First-principles data

Crystal & Theory & Remark & Result \\
\hline
non-crystalline Al$_{0.7}$Mg$_{0.24}$Hf$_{0.06}$O$_x$ & r2SCAN+rVV10 & a learned potential made the glass & specific heat capacity in the harmonic approximation at 500 K 0.877 J g⁻¹ K⁻¹; specific heat capacity in the harmonic approximation at 600 K 0.920 J g⁻¹ K⁻¹ \\
non-crystalline W0.5Ir0.4Ta0.1 & DFT-r2SCAN & a learned potential made the glass & specific heat capacity in the harmonic approximation at 500 K 0.132 J g⁻¹ K⁻¹; specific heat capacity in the harmonic approximation at 600 K 0.132 J g⁻¹ K⁻¹ \\
amorphous Al65Na35 oxide & r2SCAN+rVV10 & a learned potential made the glass & specific heat capacity in the harmonic approximation at 500 K 1.04 J g⁻¹ K⁻¹; specific heat capacity in the harmonic approximation at 600 K 1.09 J g⁻¹ K⁻¹ \\
amorphous Si83Zn17 oxide & r2SCAN+rVV10 & a learned potential made the glass; the cells have voids & specific heat capacity in the harmonic approximation at 100 K 0.261 J g⁻¹ K⁻¹; specific heat capacity in the harmonic approximation at 150 K 0.396 J g⁻¹ K⁻¹; specific heat capacity in the harmonic approximation at 200 K 0.508 J g⁻¹ K⁻¹; specific heat capacity in the harmonic approximation at 250 K 0.601 J g⁻¹ K⁻¹; specific heat capacity in the harmonic approximation at room temperature 0.680 J g⁻¹ K⁻¹; specific heat capacity in the harmonic approximation at 400 K 0.799 J g⁻¹ K⁻¹ \\
Zn0.71Ga0.15W0.14O1.355 glass & r2SCAN+rVV10 & a learned potential made the glass & specific heat capacity in the harmonic approximation at 500 K 0.507 J g⁻¹ K⁻¹; specific heat capacity in the harmonic approximation at 600 K 0.522 J g⁻¹ K⁻¹ \\
amorphous Si55B45 oxide & r2SCAN+rVV10 & a learned potential made the glass & specific heat capacity in the harmonic approximation at 500 K 1.06 J g⁻¹ K⁻¹; specific heat capacity in the harmonic approximation at 600 K 1.14 J g⁻¹ K⁻¹ \\
amorphous Ge47Sb19Se34 & r2SCAN+rVV10 & a learned potential made the glass & specific heat capacity in the harmonic approximation at 500 K 0.291 J g⁻¹ K⁻¹; specific heat capacity in the harmonic approximation at 600 K 0.293 J g⁻¹ K⁻¹ \\
B0.42Si0.3C0.21H0.07 glass (ρ = 2.500 g/cm³) & r2SCAN+rVV10 & a learned potential made the glass & specific heat capacity in the harmonic approximation at 500 K 1.24 J g⁻¹ K⁻¹; specific heat capacity in the harmonic approximation at 600 K 1.32 J g⁻¹ K⁻¹ \\